| Crystal | Space group | Case | Functional | Remark | Surface energy γ [J m-2] | experiment |
|---|---|---|---|---|---|---|
| Al2SiO | R-3m | (10-11) surface | DFT (r2SCAN) | perhaps lowered by a distortion | 0.4 | - |
| CsSrRu₄Ge₂As₂(001) surface | No. 123 | - | DFT (r2SCAN) | - | 0.3 | - |
| Pm2Sn2O7 | Fd-3m | (110) surface | r2SCAN+rVV10 | - | 2.3 | - |
| α-Bi(02-21) surface | - | - | r2SCAN+rVV10 | - | 0.4 | Bi (phase not stated): mean surface energy 0.55 J/m² (523 K) |
| barium strontium vanadium oxide (Ba₆Sr₄V₆O₂₅) | No. 143 | (10-11) facet | DFT (r2SCAN) | - | 0.7 | - |
| tantalum indium carbide (Ta₂InC) | No. 194 | (10-10) facet | DFT (r2SCAN) | - | 1.8 | - |
| Cu2SiO3 | Immm | (100) surface | DFT (r2SCAN) | - | 0.3 | - |
| In₈Ge₇O₂₄(CO₄) | No. 8 | (110) facet | DFT (r2SCAN) | - | 1.1 | - |
| Li₁₂Ge₂S₅(10-11) surface | No. 166 | - | DFT (r2SCAN) | perhaps lowered by a distortion | 0.6 | - |
| Ti₉O₂N₈(71-1) surface | No. 12 | - | DFT (r2SCAN) | - | 1.4 | - |
| Mg₁₅BeSnSi₁₅As₃₂(1-10) surface | No. 1 | - | DFT (r2SCAN) | - | 0.7 | - |
| cadmium zinc tin nitride (CdZnSn₂N₄) | No. 7 | (110) facet | r2SCAN+rVV10 | may be polar | 1.7 | - |
| rhodium sulfide (Rh₂S₃) | No. 60 | (100) facet | r2SCAN+rVV10 | - | 1.1 | - |
| NaBa₂Y₃Ag₃Te₉(010) surface | No. 63 | - | DFT (r2SCAN) | - | 0.3 | - |
| Ni7Ga16CrS32 | C2/m | (001) surface | r2SCAN+rVV10 | - | 0.1 | - |
| TaGa | Cmcm | (150) surface | DFT (r2SCAN) | - | 2.1 | - |
| Ca2MnO4 | Pbam | (011) surface | DFT (r2SCAN) | - | 1.1 | - |
| Fe7Ga | I4/mmm | (114) surface | DFT (r2SCAN) | - | 2.3 | - |
| scandium titanium carbide (Sc₈Ti₁₃C₁₉) | No. 147 | (12-32) facet | DFT (r2SCAN) | - | 1.6 | - |
| lithium vanadium oxide (Li₃VO₄) | No. 31 | (120) facet | r2SCAN+rVV10 | - | 0.7 | - |
| MgSnP2 | I-42d | (211) surface | r2SCAN+rVV10 | - | 1.0 | - |
| intermetallic Sc₃TaFe₈(201) surface | No. 115 | - | DFT (r2SCAN) | - | 2.4 | - |
| intermetallic Pt₅Ga₃(031) surface | No. 55 | - | DFT (r2SCAN) | - | 1.3 | - |
| calcium lead sulfide (CaPbS₂) | No. 123 | (100) facet | r2SCAN+rVV10 | - | 0.7 | - |